Calculated properties

Q: What does HSE give for YbNi2Ge2(100) (#139) (8.0 Å film) (remark: doubtful: it includes the strain energy of another functional's geometry)?
A: The surface energy σ is 1.23 J/m².

Q: What does r²SCAN give for YNiGe3(100) (#65) (8.1 Å film)?
A: The surface energy σ is 1.18 J/m².

Q: What does BEEF-vdW give for MgPdAu6(100) (#139) (10.0 Å film) (remark: doubtful: it includes the strain energy of another functional's geometry)?
A: The surface energy σ is 0.98 J/m².

Task: estimate the r²SCAN+D3(BJ)+SOC result for SrCuGe(11-20) (#187) (8.3 Å film) (remark: doubtful: it includes the strain energy of another functional's geometry).
Answer: surface energy σ 1.17 J/m²